First-principles data

- Ni/Si-terminated NiSi(111) with adsorbed CH3C(CH2)NH2: RPBE//rev-vdW-DF2 (remark: the same calculation in rev-vdW-DF2 missed its lab check) adsorption energy, with more negative values meaning stronger binding -1.18 eV, ΔE_f (vs. CH4(g), NH3(g), H2(g)) 2.46 eV
- XeF2 on a free-standing MoS2 monolayer, adsorbed without dissociation, 0.72/nm²: ωB97M-V//r2SCAN+rVV10 (remark: not checked against measurements) E_ad (negative values indicate attraction to the surface) -0.30 eV